r²SCAN gives an O atom (bonded to 3 In and 1 Zn; 2.83 Å from the defect) at an O vacancy holding one H (charge +1; as H on metal; the missing O was bonded to 2 In and 2 Zn; nearest metals Zn at 1.9 Å, In at 2.0 Å, In at 2.4 Å, Zn at 2.5 Å and Zn at 3.8 Å) in amorphous InGaZnO4 (remark: not checked against measurements; a learned potential made the glass; without the cell's charged background, about 0.2 eV higher per unit of positive charge; with the core hole its sign may differ) an initial-state O 1s core-level shift (CLS) from the mean O binding energy in the defect-free film of -0.24 eV and an initial-state oxygen 1s core-electron binding energy minus that of the same atom without the defect of 0.24 eV.